When Sr3Au4Zn7 (#12) is calculated with r2SCAN, the unscreened plasma energy of free electrons is 4.25 eV, the least unscreened plasma energy over polarisations is 3.62 eV, the lowest plasmon is 9.88 eV, the plasmonic quality −ε1/ε2 at 633 nm is 0.85, the sunlight absorbed by an opaque piece is 30 % and the daylight through a 10 nm film is 29 %.
When Ba3CaPt (#76) is calculated with r2SCAN, the formation energy is -0.42 eV per atom.